{"compound": "tetragonal Y2MnSe4", "space_group": "I4_1/amd, tetragonal", "system": "In_Mn defect, 1/4 substitution", "method": "MACE-MPA-0 (machine-learned potential)", "substitution energy [eV]": 0.00}